Simulation summary

Cu3Au5 (space group Amm2, no. 38) by PET-MAD-S 1.6 (machine-learned potential) → transverse speed of sound in a polycrystal 1.235 km/s, elastic Debye temperature 166.9 K
ordered MnCoSi0.5Ge0.5 (space group Pmn2_1, no. 31) by PET-OMat-S (machine-learned potential) → transverse speed of sound in a polycrystal 3.068 km/s, elastic Debye temperature 440.7 K
RbAlS2 (space group C2/c, no. 15) by GGA-PBEsol → transverse speed of sound in a polycrystal 1.832 km/s, elastic Debye temperature 200.9 K
MnCrFe4Pt2Pd4 (space group P-1, no. 2) by PET-OMat-S (machine-learned potential) → transverse speed of sound in a polycrystal 2.548 km/s, elastic Debye temperature 349.0 K
TiVO4 (space group I4_1md, no. 109) by SevenNet-l3i5 (machine-learned potential) → transverse speed of sound in a polycrystal 4.606 km/s, elastic Debye temperature 701.0 K
Ba4SnPbBi5 (space group Pm, no. 6) by PET-OMat-S (machine-learned potential) → transverse speed of sound in a polycrystal 1.316 km/s, elastic Debye temperature 128.6 K
CsRbAg6TeS3 (space group Cm) by MACE-MPA-0 (machine-learned potential) → transverse speed of sound in a polycrystal 1.158 km/s, elastic Debye temperature 119.4 K
ordered Mg2Si0.75Ge0.25 (space group Pm-3m, no. 221) by r²SCAN → transverse speed of sound in a polycrystal 4.728 km/s, elastic Debye temperature 559.3 K
Ga4AlBAs4Sb2 (space group Cm) by HSE → transverse speed of sound in a polycrystal 3.055 km/s, elastic Debye temperature 354.3 K
MoW8Ir3Pt3Al9 (space group P1, no. 1) by PET-OMAD-S (machine-learned potential) → transverse speed of sound in a polycrystal 2.471 km/s, elastic Debye temperature 335.5 K
Ga5N3SeS2 (space group Pmm2, no. 25) by PET-OMAD-S (machine-learned potential) → transverse speed of sound in a polycrystal 3.317 km/s, elastic Debye temperature 441.9 K
Ca3Zn2Cd2 (space group Immm) by PET-MAD-S 1.6 (machine-learned potential) → transverse speed of sound in a polycrystal 1.987 km/s, elastic Debye temperature 223.1 K